First-principles data

Calculations on a Si vacancy with N in place of C beside it near the interface of SiO2 on the polar faces of 4H-SiC (3.2 Å into the 4H-SiC from interface 1, the Si face, (0001), of 4H-SiC against SiO2) with HSE06 (remark: one site in one model; this method missed its lab check) yield an isotropic C-13 hyperfine coupling of the atom with the most spin (charge state -1) of 55.7 MHz.